Within r2SCAN with a full core hole, an O atom (neighbours Zn at 1.91 Å (which has 4 O), Zn at 2.04 Å (4 O), In at 2.18 Å (6 O), In at 2.25 Å (5 O)) in low-density amorphous InGaZnO4 (5.53 g/cm³) (defect-free, melt-quenched sample 1, broadened by 1 eV, energy scale aligned to the experimental peak of ZnO) (remark: such values missed their lab check; a learned potential made the glass) is found to have an O K-edge XANES peak energy (peak 5 of 5) of 546.0 eV.

Within r2SCAN with a full core hole, an O atom (neighbours Ga at 1.84 Å (which has 4 O), In at 2.09 Å (5 O), In at 2.16 Å (6 O)) in amorphous In-Ga-Zn-O (In:Ga:Zn = 1:3:2) (defect-free, melt-quenched sample 3, broadened by 1 eV, energy scale aligned to the experimental peak of ZnO) (remark: such values missed their lab check; a learned potential made the glass) is found to have an O K-edge XANES peak energy (peak 5 of 6) of 541.8 eV and an O K-edge XANES peak energy (peak 6 of 6) of 544.3 eV.